DFT results

| compound | case | theory | remark | oxygen-17 quadrupolar coupling C_Q [MHz] |
|---|---|---|---|---|
| amorphous InGaZnO₄ with a low mass density of 4.75 g cm⁻³ | O atom (bonded to 2 Ga and 1 Zn; 2.78 Å from the defect) at an O vacancy holding one H (charge +1; as H on metal; the missing O was bonded to 1 In, 2 Ga and 1 Zn; nearest metals Ga at 1.9 Å, Ga at 2.2 Å, In at 2.3 Å, Zn at 2.5 Å and Ga at 3.0 Å) | LAK on r²SCAN geometries | such values missed their lab check; a learned potential made the glass | 5.30 |